Relaxed structures from a DFT study of interstitial O near the interface of monoclinic HfO2(001) on amorphous SiO2

They can include metastable forms and reference structures, such as a clean host or a free molecule. Learned potentials proposed many of the starting structures, and made any amorphous part.

A periodic cell (Hf100O357Si78, charge -1, net moment 1 μB), relaxed in HSE06:
535
Lattice="11.5873 11.5557 0 -11.3424 11.5557 0 0 0 26.6217" pbc="T T T"
O -0.966 1.833 0.12
O 0.532 4.085 0.062
O 2.877 8.646 0.103
O -3.526 8.835 0.106
O 7.942 8.834 0.112
O -8.006 11.331 0.102
O 3.455 11.327 0.097
O -0.841 13.389 0.113
O 0.651 15.64 0.058
O 2.997 20.207 0.091
O 1.179 6.737 0.217
O 1.298 18.298 0.207
O -5.179 15.714 0.319
O 6.289 15.712 0.316
O -1.836 5.3 0.521
O 0.587 9.308 0.519
O -8.559 13.86 0.525
O 2.904 13.857 0.516
O -1.708 16.86 0.522
O 0.711 20.868 0.52
O -3.882 11.822 0.617
O 7.582 11.813 0.632
Hf -5.771 11.412 0.68
Hf 5.691 11.408 0.691
O -6.019 7.027 0.764
O 5.449 7.024 0.777
Hf 3.54 6.786 0.967
Hf -1.468 9.015 0.981
Hf 3.659 18.344 0.954
Hf -1.344 20.576 0.986
Hf 0.785 2.233 1.239
Hf 0.909 13.79 1.229
Hf -3.702 4.489 1.263
Hf -3.581 16.047 1.263
Hf -2.218 12.349 1.415
Hf 9.246 12.348 1.425
Hf -6.612 14.754 1.402
Hf 4.854 14.755 1.4
Hf 0.126 5.59 1.595
Hf -9.061 10.103 1.562
Hf 2.406 10.102 1.564
Hf 0.248 17.147 1.588
Hf -4.65 7.998 1.683
Hf 6.82 7.997 1.69
O 3.615 4.903 1.766
O -10.147 11.875 1.792
O 1.317 11.873 1.782
O -3.027 14.245 1.821
O 8.438 14.242 1.829
O 3.737 16.46 1.753
O -5.616 9.741 1.887
O 5.856 9.738 1.898
O -0.842 7.353 2.009
O -0.715 18.913 2.011
O -1.34 10.692 2.403
O 10.128 10.693 2.41
O -5.875 13.005 2.361
O 5.594 13.006 2.371
O -3.725 6.172 2.467
O 1.026 15.336 2.542
O -3.601 17.728 2.471
O 0.907 3.779 2.552
O -8.185 8.361 2.566
O 3.285 8.359 2.578
O -2.852 8.671 2.724
O 8.616 8.673 2.732
O -0.522 13.301 2.742
O -0.642 1.746 2.754
O 1.676 6.275 2.825
O -7.617 10.964 2.799
O 3.856 10.963 2.789
O -5.039 15.576 2.835
O 6.425 15.574 2.832
O 1.799 17.83 2.814
O -1.143 5.117 3.234
O -7.791 14.416 3.243
O 3.665 14.412 3.224
O -1.025 16.673 3.222
O 1.246 9.741 3.276
O -3.203 12.114 3.284
O 8.268 12.116 3.3
O 1.366 21.297 3.277
O -5.577 7.589 3.494
O 5.894 7.591 3.505
Hf 2.619 4.624 3.708
Hf -1.975 6.973 3.724
Hf -11.132 11.559 3.676
Hf 0.332 11.558 3.662
Hf -4.201 13.847 3.698
Hf 7.269 13.851 3.703
Hf 2.74 16.178 3.695
Hf -1.851 18.528 3.722
Hf -6.633 9.354 3.755
Hf 4.837 9.355 3.761
Hf -7.379 12.612 4.045
Hf 4.091 12.613 4.036
Hf 1.766 7.936 4.145
Hf -2.804 10.302 4.109
Hf 8.664 10.304 4.124
Hf 1.885 19.489 4.136
Hf -0.606 3.354 4.173
Hf -5.147 5.693 4.183
Hf -0.49 14.911 4.159
Hf -5.028 17.249 4.19
O 2.056 12.343 4.408
O -9.413 12.355 4.419
O -2.607 3.034 4.521
O 4.319 5.407 4.48
O -4.815 10.036 4.462
O 6.653 10.04 4.472
O -2.492 14.59 4.516
O 4.442 16.955 4.465
O -0.242 7.564 4.572
O -0.122 19.113 4.577
O -5.486 12.881 5.038
O 5.987 12.874 5.049
O 1.307 3.644 5.107
O -3.249 5.937 5.12
O -0.924 10.561 5.051
O 10.544 10.559 5.068
O 1.422 15.197 5.09
O -3.127 17.495 5.123
O -7.831 8.258 5.152
O 3.642 8.26 5.169
O -0.19 13.025 5.341
O -0.317 1.472 5.36
O 2.066 6.085 5.416
O -2.512 8.393 5.38
O -7.087 10.725 5.359
O 4.376 10.728 5.357
O -4.74 15.341 5.392
O 6.73 15.337 5.385
O 2.186 17.633 5.401
O -2.389 19.948 5.384
O 1.361 8.976 5.929
O -3.191 11.307 5.925
O 8.279 11.299 5.95
O -7.751 13.589 5.92
O 3.715 13.601 5.887
O -0.853 15.951 5.942
O 1.478 20.526 5.921
O -0.968 4.383 5.965
O -5.513 6.593 6.049
O 5.957 6.594 6.063
Hf 1.587 1.737 6.306
Hf -5.187 10.959 6.308
Hf 6.277 10.971 6.315
Hf 1.717 13.293 6.285
Hf -2.985 4.046 6.362
Hf 3.926 6.37 6.386
Hf -0.617 8.626 6.358
Hf -2.864 15.613 6.354
Hf 4.047 17.907 6.369
Hf -0.493 20.184 6.361
Hf -1.443 11.972 6.724
Hf -6.031 14.312 6.728
Hf 5.44 14.303 6.721
Hf 0.772 5.07 6.796
Hf -3.776 7.354 6.809
Hf -8.37 9.657 6.751
Hf 3.105 9.665 6.762
Hf 10.013 11.988 6.757
Hf 0.89 16.617 6.783
Hf -3.643 18.916 6.807
O -9.351 11.438 7.038
O 4.343 4.532 7.125
O -4.758 9.131 7.107
O 6.711 9.134 7.107
O 2.136 11.454 7.057
O -2.369 13.797 7.147
O 4.476 16.076 7.108
O -0.155 6.861 7.241
O 9.08 13.791 7.162
O -0.016 18.42 7.247
O 1.647 3.358 7.711
O -7.476 7.952 7.749
O -0.596 10.279 7.652
O -5.148 12.6 7.662
O 6.332 12.602 7.692
O 1.75 14.901 7.686
O -0.47 21.835 7.681
O -2.894 5.649 7.766
O 4 7.97 7.775
O -2.781 17.213 7.773
O 4.78 10.531 7.943
O 0.099 1.287 7.976
O 2.444 5.929 8.039
O -2.119 8.195 8.049
O -6.695 10.514 7.95
O 0.211 12.832 7.955
O -4.327 15.18 7.99
O 7.136 15.168 7.99
O 2.569 17.446 8.019
O -1.981 19.75 8.048
O 2.002 9.311 8.521
O -2.538 11.633 8.52
O 4.375 13.973 8.497
O 2.128 20.858 8.507
O -0.304 4.715 8.619
O 8.956 11.65 8.573
O -7.042 14.006 8.56
O -0.225 16.245 8.583
O -4.786 7.047 8.677
O 6.677 7.061 8.686
Hf -10.377 11.112 8.904
Hf 1.092 11.127 8.902
Hf -3.452 13.425 8.906
Hf 3.314 4.217 8.97
Hf -5.818 8.808 8.966
Hf 5.679 8.835 8.954
Hf 7.996 13.434 8.963
Hf 3.453 15.751 8.966
Hf -1.24 6.511 9.079
Hf -1.101 18.066 9.074
Hf -6.663 12.144 9.299
Hf 4.819 12.171 9.32
Hf 0.127 2.898 9.39
Hf -4.346 5.189 9.431
Hf -2.114 9.836 9.383
Hf 9.413 9.837 9.405
Hf 0.249 14.439 9.354
Hf -4.246 16.778 9.429
Hf 2.629 19.086 9.427
Hf 2.488 7.567 9.467
O -8.664 11.9 9.625
O -4.11 9.56 9.745
O 7.413 9.563 9.733
O 2.821 11.827 9.693
O -6.255 16.497 9.816
O 5.235 16.459 9.783
O -1.85 2.467 9.866
O 0.519 7.107 9.939
O -1.738 13.961 9.894
O 0.673 18.561 9.942
O -0.226 10.154 10.209
O 1.998 3.204 10.297
O -7.031 7.718 10.338
O -4.775 12.41 10.264
O 6.674 12.411 10.34
O 2.081 14.774 10.259
O -0.037 21.664 10.256
O -2.479 5.378 10.386
O 4.427 7.767 10.386
O -2.39 16.948 10.411
O 5.145 10.243 10.522
O -4.027 14.87 10.529
O 0.44 0.989 10.602
O 2.833 5.616 10.631
O -6.389 10.218 10.574
O 0.588 12.569 10.57
O 7.435 14.857 10.562
O 3 17.143 10.62
O -1.785 7.94 10.745
O -1.603 19.469 10.731
O 4.38 13.307 11.009
O 2.11 8.826 11.128
O -7.048 13.172 11.078
O 2.249 20.305 11.052
O -2.529 10.938 11.163
O 9.053 10.905 11.207
O -0.162 15.456 11.201
O -0.239 3.872 11.253
O -4.711 6.138 11.458
Hf -9.043 12.826 11.528
O -4.625 17.694 11.489
Hf -2.301 3.6 11.603
Hf 4.719 5.956 11.598
Hf -4.471 10.461 11.625
Hf 7.102 10.456 11.628
Hf 2.458 12.817 11.569
Hf -2.17 15.177 11.589
Hf 4.881 17.519 11.557
Hf 0.122 8.256 11.724
Hf 0.294 19.773 11.73
Hf -0.727 11.54 11.835
Hf -5.246 13.772 11.79
Hf 3.878 9.473 11.919
Hf 1.556 16.226 11.931
Hf 1.504 4.617 12.005
Hf -7.724 9.44 12.027
Hf 10.839 11.468 11.955
Hf 6.126 13.714 11.966
O -8.654 11.117 12.242
O 3.059 11.159 12.325
Hf -3.053 7.056 12.372
O 7.593 8.739 12.356
O -4.009 8.765 12.395
O -6.315 15.5 12.417
Hf -2.899 18.567 12.363
O 5.134 15.529 12.515
O 1.62 18.317 12.536
O 1.471 6.839 12.572
O -0.458 9.845 12.715
O 2.542 2.956 12.828
O -1.741 13.176 12.821
O 9.757 13.208 12.787
O 2.624 14.6 12.774
O -0.138 21.339 12.804
O -7.3 7.498 12.91
O 7.396 12.145 12.912
O -4.197 12.208 12.887
O 4.004 7.655 12.98
O -3.753 14.603 13.049
O -2.162 4.971 13.071
O 5.512 10.345 13.102
O -6.16 10.591 13.133
O 0.827 12.204 13.145
O 7.722 14.589 13.066
O -2.027 16.474 13.108
O -0.83 18.573 13.148
O -0.976 7.072 13.159
O 0.64 0.867 13.301
O 3.287 5.336 13.29
O 3.346 16.918 13.367
O 5.016 12.956 13.52
Si -7.363 14.858 13.508
Si 3.857 15.357 13.518
O 0.436 4.775 13.639
Si 2.722 6.84 13.591
Si -3.14 13.225 13.646
O -6.519 13.328 13.554
O 0.549 16.251 13.619
Si 2.834 18.597 13.612
Si 8.379 13.225 13.659
O 2.475 20.403 13.732
Si -0.912 5.58 13.923
Si -0.761 17.097 13.932
O 1.609 9.784 14.242
Si 5.224 11.512 14.218
Si -6.439 11.778 14.197
O -3.362 6.97 14.361
Si 0.863 11.263 14.449
O -3.234 18.489 14.354
Si 0.16 0.807 14.836
O -7.87 11.567 14.874
O 10.531 11.267 15.003
O 4.028 14.939 15.015
O 2.303 7.371 15.06
O 3.991 10.903 15.057
O -0.633 11.022 15.076
O -7.425 15.133 15.056
O -0.334 2.326 15.239
O 2.436 18.624 15.231
O -3.226 13.147 15.265
O 8.298 13.223 15.278
Si 1.969 20.207 15.284
O 6.297 11.683 15.425
O -5.406 11.824 15.431
O -1.083 5.411 15.524
Si 1.612 8.768 15.519
O 9.1 9.089 15.494
O -0.897 16.949 15.541
O 0.401 20.462 15.525
O -2.497 9.144 15.594
O 1.717 11.929 15.671
Si -3.053 19.246 15.744
Si -3.226 7.687 15.775
Si -0.878 21.417 15.841
O 0.064 8.623 15.936
Si -1.085 9.778 16.019
O -10.127 11.894 15.967
Si -8.691 11.215 16.196
Si -4.532 12.907 16.241
Si 7 12.88 16.223
O -8.818 9.606 16.317
Si 2.959 11.059 16.26
O -4.696 7.869 16.399
O 6.838 7.939 16.394
O 6.093 14.221 16.44
O -5.343 14.302 16.465
Si -6.734 15.141 16.495
Si 4.71 15.06 16.457
O 2.445 9.557 16.669
O 4.866 16.645 16.727
O 4.796 5.148 16.824
O -2.437 6.911 16.991
O -2.295 18.457 16.97
Si -1.222 5.851 17.064
Si -1.06 17.432 17.067
O -0.877 21.776 17.414
O -1.165 10.325 17.521
O -8.01 11.838 17.514
O 3.583 11.813 17.532
O -7.827 14.494 17.478
O 3.625 14.467 17.485
O 0.149 6.551 17.566
O -6.9 7.652 17.617
O 4.609 7.698 17.615
O 0.275 18.212 17.567
O -4.192 12.288 17.692
O 7.347 12.325 17.705
Si -5.404 8.283 17.77
Si 6.108 8.323 17.761
Si 4.204 6.16 17.939
O -5.193 9.869 17.901
O 6.277 9.91 17.896
Si 4.311 17.646 17.878
O 2.623 6.012 18.119
O 2.736 17.501 18.108
O -1.466 4.682 18.204
O -1.281 16.253 18.2
Si -8.274 13.215 18.335
Si 3.229 13.169 18.341
O 1.51 1.737 18.703
Si -4.45 11.043 18.723
Si 7.079 11.059 18.696
O 1.659 13.162 18.692
Si 1.194 6.352 18.769
Si 1.341 17.953 18.752
Si 10.156 10.529 18.957
Si -1.39 10.585 19.081
O -4.827 7.649 19.158
O 6.671 7.686 19.16
O 8.552 10.599 19.215
O 5.101 17.159 19.203
O 4.947 5.698 19.294
O -2.994 10.664 19.344
O 10.894 11.904 19.36
O -0.621 11.943 19.487
O 1.309 7.691 19.646
O -7.336 13.228 19.628
O 4.162 13.214 19.642
O 1.545 19.289 19.62
Si -0.769 4.363 19.662
O 0.651 5.146 19.699
Si -0.605 15.944 19.671
O 0.768 16.796 19.723
Si 0.375 1.459 19.82
Si 0.537 13.004 19.848
O -0.712 9.39 19.944
O -5.492 11.351 19.917
O 6.077 11.371 19.927
O -0.529 20.92 19.878
O -0.484 2.809 19.961
Si -5.345 6.387 20.019
O -0.239 14.406 19.958
Si 6.146 6.451 20.056
O -4.101 5.419 20.31
O -3.967 17.008 20.311
Si 0.73 8.905 20.507
O -9.604 10.135 20.455
O 1.833 10.102 20.454
Si 0.905 20.474 20.484
Si -6.514 12.335 20.678
Si 4.996 12.306 20.674
O -1.678 4.851 20.912
O -1.555 16.382 20.908
O 1.336 12.538 21.204
O -10.186 12.551 21.186
O -6.037 6.795 21.436
Si -3.144 5.005 21.54
O 5.491 6.851 21.494
O 3.837 11.511 21.526
O -5.517 13.302 21.484
O 5.954 13.27 21.529
Si -3.016 16.565 21.538
Si 2.229 11.216 21.576
Si -9.268 11.256 21.586
O -7.668 11.587 21.569
O 5.341 15.741 21.995
O -6.121 15.776 21.988
O 0.701 20.043 22.038
O 0.561 8.472 22.062
O -3.602 15.155 22.144
O 7.87 15.15 22.156
Si -5.106 14.572 22.365
Si 6.37 14.554 22.383
Si 5.042 5.725 22.569
Si 5.146 17.252 22.551
O -3.174 6.2 22.659
O -3.039 17.749 22.669
O -9.753 10.623 23.019
O 1.752 10.591 23.016
O 3.552 5.853 23.116
O 3.66 17.379 23.107
Si 0.768 9.331 23.414
Si 0.873 20.896 23.401
O -5.463 5.858 23.826
O -5.298 14.027 23.887
O 6.189 14.031 23.914
O -5.327 17.403 23.852
O -0.569 21.369 23.933
Si -4.064 6.617 23.965
O -0.663 9.825 23.953
Si -3.932 18.172 23.973
O -4.341 8.177 24.241
O 7.132 8.177 24.246
O -1.207 12.256 24.34
O 10.266 12.253 24.344
O -0.215 2.979 24.431
O 1.715 4.68 24.367
O -0.109 14.54 24.425
O 1.838 16.215 24.369
O -3.167 10.403 24.493
O 8.286 10.415 24.502
Si 3.223 5.186 24.565
O 1.346 8.407 24.605
O -7.82 12.997 24.598
O 3.659 12.991 24.597
Si 3.343 16.728 24.565
O 1.455 19.979 24.597
O -0.746 5.495 24.763
Si -1.644 10.763 24.806
Si 9.815 10.761 24.804
O -0.617 17.06 24.762
Si -6.539 13.993 24.9
Si 4.936 13.989 24.911
O 4.274 15.45 24.936
O -7.195 15.455 24.922
Si 0.341 4.356 25.076
Si 0.459 15.91 25.072
Si -0.365 1.609 25.225
Si -0.245 13.167 25.216
O -3.308 6.031 25.273
Si -4.182 9.414 25.292
Si 7.282 9.414 25.3
O -3.178 17.589 25.283
O 3.449 6.22 25.724
O -5.508 10.206 25.71
O 5.953 10.198 25.723
O -10.208 12.628 25.693
O 1.257 12.631 25.675
O 3.566 17.777 25.711
Si -1.778 6.212 25.772
Si -1.648 17.773 25.775
O -1.321 7.716 26.011
Si -8.572 12.657 25.995
Si 2.892 12.653 25.987
O -1.193 19.279 26.014
Si 1.382 8.217 26.203
Si 1.499 19.78 26.195
O -1.487 10.758 26.422
O 9.98 10.755 26.42
O -6.132 13.394 26.369
O 5.336 13.388 26.38
